DFT results

## 2H-WSe2, +0.8% biaxial strain in the (0001) plane
PBE+D3(BJ) results
strain along the (0001) plane normal: -0.304 %

## HfNb4N5 [I4/mmm], at 12 GPa
PBEsol results
calculated band gap Eg: 0.00 eV

## full-Heusler FeNi2Si
PBEsol results
density of states N(E) averaged over approximately EF ± 0.2 eV: 0.835 states/eV per atom
average electron speed at the Fermi level: 3.425 10⁵ m/s
spin polarisation of the electronic states near the Fermi level: -48.13 %
max. atomic spin moment ms: 2.641 μ_B

## TiSn2SiO8 [P-1], on the lattice of TiSn2GeO8
HSE06 results
calculated minimum vertical band gap: 3.581 eV

## TaMo3C4 [Pm-3m]
PBEsol results
remark: without LO-TO splitting
highest phonon wavenumber at q = 0 (without LO–TO splitting): 628 cm^-1

## double perovskite Cs2AgInF6 [Fm-3m]
PBE results
GH: 13.51 GPa
Young's modulus (Voigt–Reuss–Hill average): 36.41 GPa
second-order elastic constant C11: 58.96 GPa
second-order elastic constant C12: 30.00 GPa
second-order elastic constant C44: 12.91 GPa

## defect chalcopyrite ZnIn2Se4
r2SCAN results
calculated density: 5.276 g/cm^3
average nearest-neighbor distance: 2.512 Å
cell parameter a: 5.749 Å
unit-cell parameter c: 11.64 Å
mean bond length between the Zn site and its 4 nearest neighbours: 2.474 Å
lab value: density 5.44 g/cm³ (defect chalcopyrite), a = 5.711, c = 11.42 Å (defect chalcopyrite, 298 K)

## TaNbN2 [P3m1]
PBE results
total DOS at the Fermi energy: 0.253 states/eV per atom
average electron speed at the Fermi level: 3.198 10⁵ m/s

## Cu2AlGaS4 [P-3m1]
PBE results
remark: without LO-TO splitting
highest phonon wavenumber at q = 0 (without LO–TO splitting): 461 cm^-1

## SrCaPbTiO6 [I-4], -2.25% biaxial strain in the (001) plane
HSE06 results
remark: doubtful: it includes the strain energy of another functional's geometry
total energy per atom referenced to zero strain: 12.54 meV per atom

## TaSe2, ultrathin sheet, on the lattice of TaS2
PBEsol results
work function φ: 5.30 eV

## CaCd2ZnO4 [P3m1]
HSE06@PBE results
calculated band gap Eg: 1.77 eV